crystal; case; method; remark; result
bare CoSi2(111) slab whose topmost trilayer is Si–Co–Si; "surface Co atom (bonded to 7 Si, and to W of the adsorbate; 0.7 Å below the adsorbate-free surface's top heavy atom) beside intact adsorbed WOCl4, adsorbed at a surface density of 0.91 × 10¹⁴ per cm²"; PBEsol ΔSCF on r2SCAN+rVV10 geometries; "its lab check passed, but had no case like this; partly dissociated, with a bond stretched by over 18%; at best metastable, as a reacted form is lower"; core-level Co 2p3/2 binding-energy shift (relative to the substrate's own line) -0.01 eV
pristine monoclinic HfO2(-111); Co atom (bonded to 7 C, and to Hf of the surface) of intact adsorbed CoCp(CO)2, adsorbed at a surface density of 0.76 × 10¹⁴ per cm²; HSE06 ΔSCF on r2SCAN+rVV10 geometries; "not checked against measurements; less sure for a transition metal in a compound"; core-level Co 2p3/2 binding-energy shift (relative to Co bonded to 7 C in gaseous CoCp(CO)2) -1.11 eV
bare Co(0001); "surface Co atom (bonded to 9 Co, and to 2 C and Ru of the adsorbate; 0.3 Å above the adsorbate-free surface's top heavy atom) beside intact adsorbed RuCp2, coverage 1.19 per nm²"; PBEsol ΔSCF on r2SCAN+rVV10 geometries; "its lab check passed, but had no case like this; partly dissociated, with a bond stretched by over 18%; at best metastable, as a reacted form is lower; about the mean of a spin-split line"; core-level Co 2p3/2 binding-energy shift (relative to the substrate's own line) -0.07 eV